crystal, symmetry, system, theory, remark, result
In₈NAs₇, "R3, no. 146", -, DFT (r2SCAN), -, volume per atom 24.3 Å³ per atom
InNiSb, "F-43m, no. 216", -, DFT (LDA), -, volume per atom 19.4 Å³ per atom
B19 WIr, -, "uniaxial [001] strain of +2.4%, laterally clamped", DFT (PBEsol), doubtful, mean Fermi speed 5.211 10⁵ m/s
Ca₂ZrSnS₆, "P2₁/c, no. 14", -, DFT (PBEsol), -, computed electronic band gap 0.71 eV
Cs₂TaCl₆, "P-3m1, no. 164", -, MS-PBEl, -, density of states N(E) averaged over approximately E_F ± 0.2 eV 1.446 states/eV per atom
Ni₂Te, "Cmcm, no. 63", at the lattice parameters of Ni₂Se, optB88-vdW, -, computed electronic band gap 0.00 eV
Mn₂Pt₂Ni₅, "C2/m, no. 12", -, DFT (PBEsol), -, density ρ 12.08 g cm⁻³; average nearest-neighbor distance ⟨d_NN⟩ 2.482 Å; length of lattice vector a 13.04 Å; unit cell dimension b 2.654 Å; lattice constant c 6.879 Å; interaxial angle β in the conventional cell 113.7 °
BaSrZrTiO₆, "F-43m, no. 216", +4.5% axial strain in the [001] direction, rev-vdW-DF2, -, energy difference ΔE with respect to the unstrained lattice 19.73 meV atom⁻¹; uniaxial stress (tension positive) 9.654 GPa
TiAu₃, "Pmmn, no. 59", -, EV93, -, optical reflectance for 589 nm light 45.72 %; n(589 nm) 3.239; imaginary refractive index (589 nm) 2.429; n(193 nm) 1.116; imaginary refractive index (193 nm) 1.948
MgCd₅S₆, "C222, no. 21", -, DFT (PBEsol), -, hole effective mass m_h* harmonically averaged over directions 0.351 m_e; Hill-averaged shear modulus G_H 17.50 GPa; isotropic Young's modulus in the Voigt–Reuss–Hill (VRH) scheme 47.93 GPa; Poisson's ratio (Voigt–Reuss–Hill average) 0.369; isotropic aggregate V_P 4.372 km s⁻¹
Mn₄Co₂PbSi, "P-4m2, no. 115", -, PET-OMat-S (machine-learned potential), doubtful: it relaxed to a cell whose proportions differ from the given one's by over 8%, second-order elastic constant C44 100.2 GPa; Poisson's ratio (Voigt–Reuss–Hill average) 0.234; isotropic aggregate V_P 4.173 km s⁻¹; transverse sound velocity v_t of the polycrystalline aggregate 2.459 km s⁻¹; Debye temperature (elastic) 347.4 K
NiCu₂Al₄, "Cmmm, no. 65", -, BEEF-vdW, -, volume per atom 14.2 Å³ per atom